DFT results

formula  space group  expt.  method  result
CuIn$_{3}$P$_{2}$S$_{2}$  P-4m2  -  DFT (r2SCAN)  pressure derivative of the band gap 55.9 meV/GPa; calculated band gap volume deformation potential -3.92 eV; calculated hydrostatic deformation potential of the lowest direct gap (dE/d ln V) -3.92 eV; bulk modulus 70.1 GPa
β-Ni$_{2}$P$_{2}$O$_{7}$  -  -  r2SCAN+U  pressure derivative of the band gap 24.9 meV/GPa; calculated band gap volume deformation potential -3.68 eV; calculated hydrostatic deformation potential of the lowest direct gap (dE/d ln V) -3.88 eV; d(log moment)/d(log volume) 0.02; bulk modulus 148 GPa
Cs$_{2}$Ni$_{3}$Se$_{4}$  Fmmm  -  r2SCAN+rVV10  pressure derivative of the band gap 2.2 meV/GPa; calculated band gap volume deformation potential -0.05 eV; calculated hydrostatic deformation potential of the lowest direct gap (dE/d ln V) 0.11 eV; bulk modulus 23.6 GPa
Li$_{3}$BiO$_{4}$  P4$_{2}$/mnm  -  DFT (r2SCAN)  pressure derivative of the band gap 35.5 meV/GPa; calculated band gap volume deformation potential -3.15 eV; calculated hydrostatic deformation potential of the lowest direct gap (dE/d ln V) -2.65 eV; bulk modulus 88.7 GPa
C$_{6}$H$_{5}$BKN$_{3}$  P-1  -  r2SCAN+rVV10  pressure derivative of the band gap -139 meV/GPa; calculated band gap volume deformation potential 1.31 eV; calculated hydrostatic deformation potential of the lowest direct gap (dE/d ln V) 1.28 eV; bulk modulus 9.4 GPa
C5H6AgN3O2  Fdd2  -  r2SCAN+rVV10  pressure derivative of the band gap -124 meV/GPa; calculated band gap volume deformation potential 2.02 eV; calculated hydrostatic deformation potential of the lowest direct gap (dE/d ln V) 2.02 eV; bulk modulus 16.3 GPa
LaV(PO4)2  C2  -  r2SCAN+U  pressure derivative of the band gap 6.9 meV/GPa; calculated band gap volume deformation potential -0.59 eV; calculated hydrostatic deformation potential of the lowest direct gap (dE/d ln V) -0.60 eV; d(log moment)/d(log volume) 0.06; bulk modulus 86.0 GPa
Se  C222$_{1}$  Se (P3121): pressure slope of the gap -200 meV/GPa, bulk modulus 7.9 GPa (298 K, isothermal, crystalline)  r2SCAN+rVV10  pressure derivative of the band gap -296 meV/GPa; calculated band gap volume deformation potential 3.94 eV; calculated hydrostatic deformation potential of the lowest direct gap (dE/d ln V) 0.58 eV; bulk modulus 13.3 GPa
CeB$_{2}$O$_{4}$F  Pbca  -  r2SCAN+U  pressure derivative of the band gap -8.7 meV/GPa; calculated band gap volume deformation potential 0.74 eV; calculated hydrostatic deformation potential of the lowest direct gap (dE/d ln V) 0.67 eV; d(log moment)/d(log volume) 0.03; bulk modulus 85.2 GPa
NaPF$_{6}$·H$_{2}$O  Pnna  -  DFT (r2SCAN)  pressure derivative of the band gap 32.2 meV/GPa; calculated band gap volume deformation potential -0.39 eV; calculated hydrostatic deformation potential of the lowest direct gap (dE/d ln V) -0.39 eV; bulk modulus 12.0 GPa
YCuSnSe$_{3}$  P2$_{1}$/m  -  r2SCAN+rVV10  pressure derivative of the band gap -26.1 meV/GPa; calculated band gap volume deformation potential 1.46 eV; calculated hydrostatic deformation potential of the lowest direct gap (dE/d ln V) 0.58 eV; bulk modulus 56.0 GPa
BaYFe$_{2}$O$_{5}$  Pmma  -  r2SCAN+U  pressure derivative of the band gap -19.7 meV/GPa; calculated band gap volume deformation potential 2.68 eV; calculated hydrostatic deformation potential of the lowest direct gap (dE/d ln V) 2.78 eV; d(log moment)/d(log volume) 0.17; bulk modulus 136 GPa
SrSnV$_{2}$O$_{8}$  C2/c  -  DFT (r2SCAN)  pressure derivative of the band gap 32.1 meV/GPa; calculated band gap volume deformation potential -1.80 eV; calculated hydrostatic deformation potential of the lowest direct gap (dE/d ln V) -1.11 eV; bulk modulus 55.9 GPa
RbCaBr$_{2}$Cl  P4/mbm  -  r2SCAN+rVV10  pressure derivative of the band gap 121 meV/GPa; calculated band gap volume deformation potential -2.99 eV; calculated hydrostatic deformation potential of the lowest direct gap (dE/d ln V) -2.16 eV; bulk modulus 24.8 GPa
CdMnBr$_{4}$  R-3m  -  r2SCAN+U+rVV10  pressure derivative of the band gap 30.2 meV/GPa; calculated band gap volume deformation potential -0.59 eV; calculated hydrostatic deformation potential of the lowest direct gap (dE/d ln V) -0.59 eV; d(log moment)/d(log volume) 0.00; bulk modulus 19.6 GPa
CaZnGeO$_{4}$  Cmcm  -  DFT (r2SCAN)  pressure derivative of the band gap 28.1 meV/GPa; calculated band gap volume deformation potential -3.34 eV; calculated hydrostatic deformation potential of the lowest direct gap (dE/d ln V) -3.34 eV; bulk modulus 119 GPa
FeTe  Cmme  -  r2SCAN+rVV10  pressure derivative of the band gap -75.7 meV/GPa; calculated band gap volume deformation potential 1.69 eV; calculated hydrostatic deformation potential of the lowest direct gap (dE/d ln V) 1.54 eV; d(log moment)/d(log volume) 0.21; bulk modulus 22.3 GPa
Mg$_{2}$CdO$_{3}$  P-3m1  -  DFT (r2SCAN)  pressure derivative of the band gap 31.9 meV/GPa; calculated band gap volume deformation potential -5.02 eV; calculated hydrostatic deformation potential of the lowest direct gap (dE/d ln V) -5.23 eV; bulk modulus 157 GPa
AgRuO$_{4}$F  C2/m  -  DFT (r2SCAN)  pressure derivative of the band gap -20.2 meV/GPa; calculated band gap volume deformation potential 0.42 eV; calculated hydrostatic deformation potential of the lowest direct gap (dE/d ln V) 0.29 eV; bulk modulus 21.0 GPa
RbVBr$_{3}$  P6$_{3}$/mmc  -  r2SCAN+U+rVV10  pressure derivative of the band gap -26.6 meV/GPa; calculated band gap volume deformation potential 0.55 eV; calculated hydrostatic deformation potential of the lowest direct gap (dE/d ln V) 0.55 eV; d(log moment)/d(log volume) 0.09; bulk modulus 20.6 GPa
ZnMn$_{2}$F$_{6}$  Pnnm  -  r2SCAN+U  pressure derivative of the band gap -31.5 meV/GPa; calculated band gap volume deformation potential 1.49 eV; calculated hydrostatic deformation potential of the lowest direct gap (dE/d ln V) 1.55 eV; d(log moment)/d(log volume) 0.04; bulk modulus 47.4 GPa
FeSeO4  Pmn21  -  r2SCAN+U  pressure derivative of the band gap -20.6 meV/GPa; calculated band gap volume deformation potential 1.59 eV; calculated hydrostatic deformation potential of the lowest direct gap (dE/d ln V) 1.59 eV; d(log moment)/d(log volume) 0.03; bulk modulus 77.1 GPa
HfTiFe2Co2Al2  P-4m2  -  DFT (r2SCAN)  pressure derivative of the band gap 3.3 meV/GPa; calculated band gap volume deformation potential -0.66 eV; calculated hydrostatic deformation potential of the lowest direct gap (dE/d ln V) -0.67 eV; bulk modulus 199 GPa
Ca3Ta2O8  C2/c  -  DFT (r2SCAN)  pressure derivative of the band gap 4.5 meV/GPa; calculated band gap volume deformation potential -0.49 eV; calculated hydrostatic deformation potential of the lowest direct gap (dE/d ln V) -0.55 eV; bulk modulus 109 GPa